Computed values

compound	space group	case	theory	remark	result
Si on Hf's site near the interface of amorphous HfO2 on amorphous In3GaZn2O8	-	2.5 Å into the amorphous HfO2 from interface 1, at a site bonded to 8 O	HSE06 hybrid DFT	one site in one model; a metastable level; involves a charge at which the stack's own anions bond to each other; this method missed its lab check	ε(+2/+1) − E_VBM, a-In3GaZn2O8 1.42 eV; (+2/+1) charge transition level below the CBM of amorphous In3GaZn2O8 0.84 eV; ε(+2/+1) − E_VBM, a-HfO2 1.86 eV; (+2/+1) charge transition level below the CBM of amorphous HfO2 3.70 eV
rearranged form of amorphous Si3N4 with F and NH	-	one impact of a neutral 25 eV He atom, incident along the normal, on a line that passes 1.77 Å from H 0.7 Å above the top and 1.30 Å from N at the top, slab at 0 K, at the moment of the greatest force on the projectile	PBEsol on r2SCAN geometries	not checked against measurements; one trajectory, not a mean; a learned potential made the glass	potential energy relative to the slab at rest and the projectile at infinity 13.52 eV
ZnSe (F-43m) with Na replacing 3.12% of the Zn atoms (6.9×10²⁰ cm⁻³)	-	periodic array of neutral dopants, at the undoped r2SCAN lattice	r2SCAN meta-GGA	the same calculation in HSE06 missed its lab check	rigid-band optical mass change on switching on spin-orbit coupling (undoped host at the same hole concentration) 22 %
O interstitial near the amorphous HfO2/amorphous Al2O3 interface	-	1.7 Å into the amorphous Al2O3 from interface 1, bonded to 2 Al + 1 Hf at charge +2, bonded to 3 Al at charge -2	HISS	one site in one model; the defect moves or rebonds away from this site; its depth differs with its charge; the same calculation in HSE06 missed its lab check	ε(+2/+1) − E_VBM, a-HfO2 1.28 eV; ε(+1/0) − E_VBM, a-HfO2 1.59 eV
Ge(111) with a full layer of H, one on each top Ge atom	-	etch step (*Ge)GeI3 + I(g) → *Ge• + GeI4(g) (I• breaking the last Ge-Ge back bond), 1.25 nm² cell	r2SCAN+rVV10	not checked against measurements; without the halogen atom's spin-orbit coupling	energy of adsorption before the reaction step (negative if bound) -0.57 eV; ΔE_rxn (separated reactants → separated products, most favourable site found) -0.04 eV
bare α-Al2O3(0001)	-	surface O atom (bonded to 2 Al, and to C of the adsorbate; 0.4 Å above the adsorbate-free surface's top heavy atom) beside intact adsorbed dicobalt hexacarbonyl tert-butylacetylene, coverage 0.73 per nm²	r2SCAN ΔSCF on r2SCAN+rVV10 geometries	its lab check passed, but had no case like this; a bond of the surface opens	E_B(O 1s) (adsorbate-free surface E_vac = 0, calibrated to one experimental line) 537.92 eV; binding energy offset of the oxygen 1s photoemission peak from the substrate's own peak 2.58 eV; O 1s CLS in the initial-state approximation, relative to the substrate peak 2.82 eV; ΔBE_final(O 1s) vs. substrate peak -0.24 eV
SiO2 on polar-face GaN	-	Ga atom (bonded to 2 N at 1.89 to 1.95 Å and 2 O at 1.96 to 2.00 Å; 2.0 Å from the defect's centre; 0.8 Å into the GaN from the interface at the Ga face (0001) of GaN) at an N vacancy (charge +1; 1.3 Å into the GaN from the interface at the Ga face (0001) of GaN) in a stack	PBEsol ΔSCF on HSE06 geometries	atoms' shifts narrowly missed their lab check; one small model of the interface; atoms move off their sites	Ga 2p BE shift vs. the same atom without the defect 0.73 eV; Ga 2p core-level shift in the initial-state approximation, with respect to the same atom in the absence of the defect 0.64 eV; ΔE_B^final(Ga 2p), screening term only, vs. the same atom without the defect 0.09 eV
splitting of surface-bound C2H6 into 2 surface-bound CH3 fragments on aluminum-terminated Ni2Al3(10-11)	-	-	rev-vdW-DF2	-	transition-state C–C bond length for the bond being broken 2.29 Å; magnitude of the TS imaginary frequency with the slab atoms held fixed 668 cm⁻¹; net adsorbate charge at the transition state from Bader analysis -0.44 e; ΔE_ZPE‡ for the forward reaction -0.16 eV
gaseous SiF3(OtBu)	-	name: (tert-butoxy)trifluorosilane	CCSD(T)//ωB97X-D3(BJ)	not checked against measurements	vertical ionisation energy (VIE) 11.42 eV; adiabatic ionization energy 10.30 eV; adiabatic EA (anion relaxes to weakly associated fragments) 0.14 eV; vertical detachment energy of the anion (weakly bound fragments) 3.37 eV
pristine W(110)	-	band of the C-H stretch of CH bonded to two C and W (mixed with the C-H stretch of CH bonded to two C and two W; 2 modes per cell) at the reacting site after the step RuCp2 → Ru(C5H5)* + C5H5*, 1.1 nm² cell	DFT (PBEsol)	such values missed their lab check in r2SCAN+rVV10; the product may have lower forms	intensity-weighted mean harmonic frequency 3087 cm⁻¹
Rh	Fm-3m	In randomly substituted for Rh, 2.9 per 100 lattice sites	r2SCAN on PBEsol geometries	-	approximate Rh share of the projected DOS at the Fermi level 100 %; approximate In share of the projected DOS at the Fermi level 0.0 %
the reaction hfac* + HCOOH* → Hhfac* + HCOO* on Ir(100)	-	Hhfac: hexafluoroacetylacetone (enol), hfac: hexafluoroacetylacetonate	r2SCAN+rVV10//rev-vdW-DF2	the same calculation in rev-vdW-DF2 missed its lab check	energy barrier measured from the isolated adsorbed reactants 0.14 eV
one Pb atom on free-standing monolayer 1H-MoS2 with O in place of one S of the upper face	-	at the transition state for passing through	r2SCAN+rVV10	-	Δz from the sheet mid-plane (positive upward) -0.06 Å; q_Bader(Pb) 0.85 e; atomic moment of lead by Hirshfeld analysis 0.00 μ_B; total spin magnetic moment 0.0 μ_B; distance of closest approach between Pb and O atoms 2.09 Å; distance of closest approach between Pb and S atoms 2.44 Å
Zn2SnO4 (P4122) with 12.5% of the Zn sites occupied by W (3.1×10²¹ cm⁻³)	-	periodic array of neutral dopants, site beside 6 O, at the undoped r2SCAN lattice, site symmetry 2	r2SCAN meta-GGA	the same calculation in HSE06 missed its lab check	change in optical m* on switching on spin-orbit coupling for the pristine host in the rigid-band approximation (RBA) at the same n-type carrier density 0.0 %
In2O3 (amorphous)	-	In atom (neighbours O at 2.16, 2.18, 2.19, 2.25, 2.29 and 2.46 Å; H at 2.11 Å; nearest metal In at 3.15 Å; 2.11 Å from the defect) at interstitial H (charge -1; as H on metal; nearest metals In at 2.1 Å, In at 2.2 Å, In at 2.4 Å, In at 2.5 Å and In at 3.2 Å)	HSE06 ΔSCF on r2SCAN geometries	not checked against measurements; a learned potential made the glass; usually not the lowest form at this charge; includes a lasting rearrangement of the glass; without the cell's charged background, about 0.2 eV higher per unit of positive charge	In 3d binding energy relative to the average for indium in the defect-free film 0.16 eV
RhAl	Pm-3m	Sc on Rh's site, rich limits set by the pure elements or spontaneous vacancies, ignoring other compounds	r2SCAN meta-GGA	not checked against measurements; may not be converged with the cell's size	solution energy of Sc under Rh-rich conditions, relative to bulk Sc 2.33 eV; solution energy of Sc under Al-rich conditions, relative to bulk Sc 0.55 eV
zircon (ZrSiO4)	-	vacancy–fluorine defect pair (Va_O–F_O), charge -2, spin 1/2, about Cs symmetry, nucleus: Si with 2 O at 1.73 Å and 1 Zr at 2.52 Å, 2.52 Å from the atom with the most spin	r2SCAN on HSE06 geometries	the isotropic part lacks core polarization	²⁹Si a_iso 84.1 MHz; ²⁹Si dipolar hyperfine coupling T (A∥ = a_iso + 2T) -15.2 MHz
ZrO2:N,H in the polar Pca21 orthorhombic phase, 1.56% N and 1.56% H anion-site substitution	-	stress-free, Zr32O62NH cell, uniform polarization reversal through the tetragonal structure	r2SCAN+rVV10	this method missed its lab check; real films switch at far lower fields	intrinsic coercive field from the maximum slope of the switching path, forward 10.3 MV/cm; ideal coercive field from the steepest point of the switching energy profile, backward 9.8 MV/cm
SiH2I2(ads) on (Ni,Si)-terminated NiSi(111) with PF3(ads) already present at 2.6 nm⁻²	-	1.16 nm² cell	RPBE//rev-vdW-DF2	the same calculation in rev-vdW-DF2 missed its lab check on clean surfaces; it may split as it lands	surface binding energy of the adsorbate, E_b (negative if bound) 0.37 eV
non-crystalline In–Ga–Zn oxide with [In]:[Ga]:[Zn] = 3:2:1	-	O atom (bonded to 2 In, 1 Ga and 1 Zn; 2.76 Å from the defect) at an O vacancy holding one H (charge -1; as H on metal; the missing O was bonded to 1 In, 1 Ga and 1 Zn; nearest metals In at 1.9 Å, Ga at 2.0 Å, Zn at 2.4 Å, In at 2.5 Å and Ga at 3.0 Å)	LAK on r2SCAN geometries	such values missed their lab check; a learned potential made the glass; it may ionize in a larger cell; metals trap two of the electrons, and in HSE06 such forms are almost never as stable as charge +1; includes a lasting rearrangement of the glass	¹⁷O quadrupole coupling constant (C_Q) -2.86 MHz
the reaction TiI4(g) + 6 SiH4(g) → TiSi2(s) + 4 SiH3I(g) + 6 H2(g)	-	-	CCSD(T) with measured sublimation enthalpies and rev-vdW-DF2's formation energy of the solid	-	reaction enthalpy ΔH at T = 298 K -0.80 eV
TiO2 in the rutile structure with In on 2 of the Ti sites and 1 O site left vacant in 16 formula units	-	lowest arrangement found, stress-free, space group P1, the ideal rutile cell's axes a ≤ b	r2SCAN+rVV10	this method missed its lab check; the rutile cell can't hold a distortion that may lower it; undoped rutile TiO2 comes out much too soft	ω_soft (E ∥ a) 225 cm⁻¹; soft-mode frequency (E ∥ b) 132 cm⁻¹; soft-mode frequency ω_s in the c direction 67 cm⁻¹; soft-mode fraction of the ionic dielectric tensor component ε_ion,aa 0.19; soft-mode fraction of the ionic dielectric tensor component ε_ion,bb 0.12; ratio of the soft-mode dielectric strength to the ionic permittivity along c 0.50
aluminum and molybdenum co-doped Hf0.5Zr0.5O2, antipolar orthorhombic phase (Pbca), at 12.5% and 6.25% of cation sites, respectively	-	stress-free, one quasi-random Hf13Zr13Al4Mo2O64 cell	r2SCAN+rVV10	-	effective number of nearest neighbors of Mo 5.5; d_mean(Mo), bond length 1.921 Å; effective number of nearest neighbors of O 3.2; d_mean(O), bond length 2.087 Å
low-density amorphous InGaZnO4 (4.75 g/cm³)	-	O atom (bonded to 2 In and 1 Zn; 3.19 Å from the defect) at interstitial H (charge -1; as a hydroxyl; nearest metals Zn at 2.6 Å, Zn at 2.7 Å, In at 3.0 Å, Ga at 3.5 Å and In at 3.8 Å)	LAK on r2SCAN geometries	such values missed their lab check; a learned potential made the glass; the structure isn't a minimum in HSE06; metals trap two of the electrons, and in HSE06 such forms are almost never as stable as charge +1; includes a lasting rearrangement of the glass	¹⁷O quadrupole coupling constant (C_Q) 4.49 MHz
aqueous H2O2 oxidation of Si–H in Si(OSiH3)(SiH3)2-H with NH3 present, a native-oxide-on-silicon cluster model	-	3 further explicit waters, etchant at 1 mol/L, its parts already together, multistep oxidation	ωB97M-V/C-PCM//B3LYP-D4	this method missed its lab check; the change with temperature is unreliable; probably too high, as this functional overestimates saddles with a long O-O bond	log10(k_Eyring/s⁻¹) per bond at 80 °C with 1 mol/L pre-associated etchant -1.1
second saddle point on the aqueous acid-hydrolysis pathway of the Si-N bond in Si(NH2)3-NH2, a Si3N4 cluster model, with H3O⁺	-	no further explicit waters, etchant at 1 mol/L, associative path; at this point: Si-N breaks	B3LYP-D4/C-PCM	-	Si-N bond distance (bond to the leaving group) 2.838 Å; imaginary frequency magnitude 132 cm⁻¹
bilayer of a-HfO2 on top of a-InGaZnO4	-	O atom (bonded to 1 Ga at 1.79 Å, 1 Zn at 1.95 Å and 1 In at 2.23 Å; 2.7 Å from the defect's centre; 5.0 Å into the amorphous InGaZnO4 from the interface) at an O vacancy (charge +2; 6.3 Å into the amorphous InGaZnO4 from the interface) in a stack	PBEsol ΔSCF on HSE06 geometries	atoms' shifts narrowly missed their lab check; one small model of the interface; includes a wider rearrangement of the stack; atoms move off their sites	oxygen 1s binding energy minus its average over the interior of the amorphous InGaZnO4 lacking the defect 0.03 eV; O 1s initial-state shift with respect to the average binding energy in the interior of the amorphous InGaZnO4 without the defect 0.00 eV; core-hole screening part of the oxygen 1s XPS peak shift from the mean position inside the defect-free amorphous InGaZnO4 layer 0.03 eV
ordered Ga0.125Al0.875N	Cm	interstitial palladium atom, an ordered alloy	DD-RSH-CAM	a lower state may be missing; less sure for a partly filled d or f shell; this method missed its lab check	(+3/+2) charge transition level above the VBM 0.52 eV; (+3/+2) charge transition level below the CBM 5.46 eV; (+2/+1) charge transition level above the VBM 1.99 eV; (+2/+1) charge transition level below the CBM 4.00 eV
O vacancy with added H near the interface of nitrided SiO2 on the polar faces of 4H-SiC	-	0.6 Å into the amorphous SiO2 from interface 2, the C face, (000-1), of 4H-SiC against nitrided SiO2	HSE06 hybrid DFT	one site in one model; the passivant doesn't stay bonded at the defect	net spin moment of the cell at charge +1 0.00 μ_B; d(H–N), shortest bond of the H atom, q = +1 1.029 Å; net atomic charge on the H atom from IAO population analysis, charge state +1 0.34 e
clean (001) face of ZrO2 in the monoclinic phase	-	etch step *ZrBr + HBr(g) → *ZrBr-Br + H (on 1 O), where Br is shared with Zr (HBr splitting its H-Br bond; once the site has reacted with 1 HBr), 1.07 nm² cell	rev-vdW-DF2//r2SCAN+rVV10	not checked against measurements; a lower path may exist; the saddle may be that of another motion; the surface is metastable, as it has a lower form	E_a (from the adsorbed state) 0.20 eV; transition-state energy relative to the separated reactants -0.24 eV; backward activation energy E_a,b 0.93 eV; overall barrier height (largest energy of any state relative to any preceding state) 0.20 eV
wurtzite GaN	-	phosphorus–boron defect pair (P_N–B_Ga), charge +1, spin 1/2, about Cs symmetry, nucleus: N with 1 B at 1.58 Å and 3 Ga at 2.00 to 2.09 Å, 2.87 Å from the atom with the most spin	r2SCAN on HSE06 geometries	this charge is never the stable one; in a test radical the isotropic part was over 25% off the all-electron value	¹⁴N Fermi contact hyperfine constant 11.3 MHz; ¹⁴N dipolar HFCC A_dip (A∥ = A_iso + 2A_dip) 4.85 MHz
hydrogen-passivated Si0.5Ge0.5(100)-2×1 surface (one H on each dimer atom)	-	N atom (in C4H12NSi; bonded to 2 C and Si) of the adsorbed product of the step Si-H* + SiH2(NEt2)2 → Si-SiH2(NEt2)* + HNEt2, coverage 0.82 per nm²	HSE06 ΔSCF on r2SCAN+rVV10 geometries	not checked against measurements; one random arrangement of the alloy; the product may have lower forms	N 1s core-level shift (CLS) vs. N bonded to 2 C and Si in gas-phase BDEAS -0.83 eV